Calculated properties

Pb2HfTiO6 (space group P4mm); DFT (PBEsol); calculated VBM–CBM gap 2.40 eV
B20 manganese monosilicide, uniaxial strain ∥ [111]: +0.8%; PET-OMat-S (machine-learned potential); energy difference ΔE with respect to the unstrained lattice 0.677 meV/atom; stress along the uniaxial loading direction (positive for tension) 2.369 GPa
CaF2 (space group Fm-3m), +0.5% biaxial strain in the (001) plane; HSE06@PBE; calculated lowest direct band-gap energy E_dir 9.399 eV [measured: unstrained CaF2 (fluorite, Fm-3m): smallest direct gap = 11.7 eV (single crystal, Γ15-Γ1 interband transition, above exciton peak, reflection spectra)]
monoclinic Lu2Pb2O7 (space group #12); DFT (PBEsol); D_calc 7.995 g cm⁻³; average nearest-neighbor distance 2.082 Å; lattice constant a 6.939 Å; lattice parameter b 9.613 Å; unit-cell edge length c 5.586 Å; β (conventional cell) 102.4 degrees
orthorhombic lanthanum cobaltite (space group #74), -1.5% (010) biaxial strain; r2SCAN meta-GGA; total magnetic moment per atom 0.30 μB per atom [measured: LaCoO3 (phase not stated): saturation moment per atom = 0.14 μB (epitaxial film under tensile strain)]
tetragonal Sr2TiSnO6 (space group #123), under 4 GPa; r2SCAN meta-GGA; ΔV/V -2.135 %
Cu2AgF3 (space group P-3m1); r2SCAN meta-GGA; total magnetic moment per atom 0.06 μB per atom
AuMnSb (space group I-4m2); DFT (PBE); ΔEf 0.02 eV per atom
trigonal SnGeSi (space group #156); PBE+D3(BJ); electronic DOS in a window of about ±0.2 eV centered on the Fermi energy 0.039 states/eV per atom
trigonal Ga2NP (space group #156), -1.5% (0001) biaxial strain; DFT (PBE); lattice constant a 3.501 Å; unit-cell edge length c 5.940 Å; D_calc 4.856 g cm⁻³; average nearest-neighbor distance 2.079 Å; minimum distance from N to its nearest neighbors 1.976 Å; longest N–X distance (X = first-shell neighbor) 2.099 Å
zircon-type LuVO4 (space group I41/amd), +4.5% uniaxial strain along [001], other dimensions held; DFT (PBE); mh* (harmonic average over directions) 4.172 m0; energy difference ΔE with respect to the unstrained lattice 21.12 meV/atom; stress along the uniaxial loading direction (positive for tension) 10.64 GPa
orthorhombic Ru2Cl5Br (space group #38), +3% (001) biaxial strain, out-of-plane dimension fixed; rev-vdW-DF2 (remark: doubtful); energy difference ΔE with respect to the unstrained lattice 9.725 meV/atom